magnesium hafnium nitride MgHfN2 [R-3m], under 2.5 GPa pressure
functional: DFT (r2SCAN)
remark: without LO-TO splitting
ω_max(Γ): 676 1/cm